formula & space group & theory & result \\
\hline
Zr4HCl4 & R3m & r2SCAN meta-GGA & width of the hyperbolic energy window 0.04 eV; CIELAB chroma C*$_{ab}$ 4; lightness L* 65; a* (+ red, − green) -4; b* -1; minimum ħω_p over polarizations 0.04 eV \\
NaMnIO6 & P312 & r2SCAN+U & electron DOS mass 0.73 m_0; minimum CB to CB+1 separation ΔE$_{min}$ around the CBM 1.17 eV; effective electron mass m$_{n}$* in the direction of lowest mass 0.72 m_0; maximum directional electron effective mass 3.65 m_0; CB to CB+1 separation ΔE at the CBM k-point 1.28 eV; density of states effective mass of holes m$_{dh}$ 5.68 m_0 \\
Ti$_{2}$ZnC & P6$_{3}$/mmc & r2SCAN meta-GGA & r2SCAN plasma frequency 4.23 eV; electrical resistivity of a square nanowire 8 nm wide at 300 K (r2SCAN) 28.4 μΩ-cm; r2SCAN electron-phonon resistivity at 77 K in the Ziman approximation 4.86 μΩ-cm; phonon-limited TCR at 300 K 0.379 % per K; Drude relaxation time at 300 K (r2SCAN) 9.6 fs; resistivity anisotropy ρ$_{max}$/ρ$_{min}$ (r2SCAN) 4.73 \\
Li$_{3}$YBi$_{2}$Se$_{2}$S$_{4}$ & P-3m1 & r2SCAN+D4 & formation energy with respect to competing phases 11 meV atom⁻¹ \\